Crystal & Symmetry & Functional & Bulk modulus [GPa] \\
\hline
ordered In$_{0.2}$Sc$_{0.6}$Al$_{0.2}$N & Cm & PET-OMAD-S (machine-learned potential) & 202 \\